First-principles data

According to r²SCAN, orthorhombic V12CoGa3 (space group No. 47) has an energy of formation of -0.21 eV per atom.
According to r²SCAN, orthorhombic samarium(III) telluride (Sm2Te3) (space group No. 62) has an energy of formation of -1.71 eV per atom.